WC-type ZrS (P-6m2), -1% biaxial strain in the (10-10) plane by r2SCAN (remark: without LO-TO splitting) -> top optical phonon 331 cm-1